Simulation summary

Calculations on an In atom (bonded to 5 O; to 4 O without the defect; 3.04 Å from the defect) at an O vacancy (charge +2; the missing O was bonded to 2 In and 1 Ga; nearest metals In at 2.3 Å, Ga at 2.9 Å, In at 3.0 Å, Ga at 3.7 Å and Ga at 3.8 Å) in InGaZnO4 in the amorphous phase with HSE06 on r²SCAN geometries (remark: such values missed their lab check, which had only other elements; a learned potential made the glass) yield a ¹¹⁵In nuclear quadrupole coupling constant (C_Q) of 264 MHz.
With r²SCAN, we obtain for an In atom (bonded to 5 O; 3.65 Å from the defect) at interstitial H (charge -1; as H on metal; nearest metals Zn at 1.6 Å, Ga at 1.9 Å, Zn at 2.3 Å, Ga at 2.8 Å and Ga at 3.0 Å) in amorphous In-Ga-Zn oxide (In:Ga:Zn = 2:3:1) (remark: such values missed their lab check, which had only other elements; a learned potential made the glass; usually not the lowest form at this charge) a ¹¹⁵In nuclear quadrupole coupling constant (C_Q) of 179 MHz and an electric-field-gradient (EFG) asymmetry η of 0.38.
With r²SCAN, we obtain for an In atom (bonded to 6 O at 2.08 to 2.27 Å) in amorphous In-Ga-Zn oxide (In:Ga:Zn = 1:1:2) (defect-free, quenched sample 1) (remark: such values missed their lab check, which had only other elements; a learned potential made the glass) a ¹¹⁵In nuclear quadrupole coupling constant (C_Q) of -182 MHz and an electric-field-gradient (EFG) asymmetry η of 0.26.
Calculations on an In atom (with a share of the trapped electrons; neighbours O at 2.13, 2.17, 2.39 and 2.42 Å; nearest metal Zn at 2.63 Å; 2.0 Å from the defect) at an O vacancy (charge 0; the missing O was bonded to 3 In and 1 Zn; nearest metals Zn at 1.5 Å, In at 2.0 Å, In at 2.4 Å, In at 2.7 Å and In at 3.4 Å) in amorphous oxide with a metal composition of In:Ga:Zn = 3:1:2 with HSE06 on r²SCAN geometries (remark: such values missed their lab check, which had only other elements; a learned potential made the glass; includes a lasting rearrangement of the glass) yield a ¹¹⁵In nuclear quadrupole coupling constant (C_Q) of -365 MHz and an electric-field-gradient (EFG) asymmetry η of 0.54.
Calculations on an In atom (bonded to 5 O; 2.94 Å from the defect) at an O vacancy (charge +2; the missing O was bonded to 3 In; nearest metals In at 2.5 Å, In at 2.7 Å, In at 2.8 Å, In at 2.9 Å and In at 3.6 Å) in In2O3 in the amorphous phase with HSE06 on r²SCAN geometries (remark: such values missed their lab check, which had only other elements; a learned potential made the glass) yield a ¹¹⁵In nuclear quadrupole coupling constant (C_Q) of 199 MHz.
With r²SCAN, we obtain for an In atom (with a share of the trapped electrons; neighbours O at 2.15, 2.20 and 2.36 Å; nearest metal Ga at 2.71 Å; 1.49 Å from the defect) at an O vacancy (charge 0; the missing O was bonded to 1 In and 2 Ga; nearest metals In at 1.5 Å, Ga at 1.7 Å, Ga at 2.8 Å, Zn at 3.2 Å and Zn at 3.3 Å) in amorphous oxide with a metal composition of In:Ga:Zn = 2:1:1 (remark: such values missed their lab check, which had only other elements; a learned potential made the glass) a ¹¹⁵In nuclear quadrupole coupling constant (C_Q) of -405 MHz and an electric-field-gradient (EFG) asymmetry η of 0.39.
With r²SCAN with semicore states, we obtain for an In atom (bonded to 6 O at 2.10 to 2.43 Å) in amorphous oxide with a metal composition of In:Ga:Zn = 10:1:1 (defect-free quenched configuration #3) (remark: such values missed their lab check, which had only other elements; a learned potential made the glass) a ¹¹⁵In nuclear quadrupole coupling constant (C_Q) of 274 MHz.
With r²SCAN, we obtain for an In atom (bonded to 6 O; 3.75 Å from the defect) at an O vacancy holding one H (charge +1; as H on metal; the missing O was bonded to 2 In and 1 Ga; nearest metals Ga at 1.6 Å, In at 2.2 Å, In at 2.6 Å, In at 3.2 Å and In at 3.6 Å) in amorphous In-Ga-Zn oxide (In:Ga:Zn = 3:1:1) (remark: such values missed their lab check, which had only other elements; a learned potential made the glass) a ¹¹⁵In nuclear quadrupole coupling constant (C_Q) of -185 MHz and an electric-field-gradient (EFG) asymmetry η of 0.79.
With HSE06 on r²SCAN geometries, we obtain for an In atom (bonded to 7 O at 2.05 to 2.55 Å) in amorphous oxide with a metal composition of In:Ga:Zn = 4:1:1 (defect-free quenched configuration #3) (remark: such values missed their lab check, which had only other elements; a learned potential made the glass) a ¹¹⁵In nuclear quadrupole coupling constant (C_Q) of -342 MHz.